Computed values

LDA run on SrFe2PAs in I4mm, neutral Sr vacancy, 25-atom cell, from the pure elements (remark: doubtful: it includes the strain energy of another functional's geometry) finished: E_f = 3.39 eV
PET-OMat-S (machine-learned potential) run on BaIO6Rh in No. 149, neutral H interstitial, relative to the pure elements, supercell of 27 atoms finished: E_f = -0.19 eV
PBEsol run on Ge2La3PdSn3 in No. 157, neutral Pd-on-Ge antisite, relative to the pure elements, supercell of 27 atoms finished: E_f = -0.58 eV
r2SCAN+D3(BJ) run on Y3Zn2Ga in P4/mmm, neutral Zn vacancy, 24-atom cell, from the pure elements finished: E_f = 1.48 eV